Simulation summary

Within r2SCAN, Al at the Rh/TiN coincidence phase boundary with (111) planes facing each other and Ti-terminated TiN (lowest-energy site, one solute atom per 1.00 nm², 16:13 surface unit cell match, twist angle 13.9°, TiN strain -0.4% and -0.4%) (remark: an idealized interface, with no sites tried inside the TiN) is found to have a shortest Al-Rh distance from the solute of 2.65 Å, a Bader charge of the Al solute of 2.04 e, a Hirshfeld magnetic moment of the Al solute of 0.00 μB and a Voronoi volume of the Al solute of 13.9 Å³.

Al at the Rh Σ3 (111)[1-10] symmetric tilt GB (fcc) (site of lowest segregation energy, one solute atom per 0.75 nm²) was studied in r2SCAN, where its shortest Al-Rh distance from the solute equals 2.67 Å, its Bader charge of the Al solute equals 2.13 e and its Voronoi volume of the Al solute equals 13.5 Å³.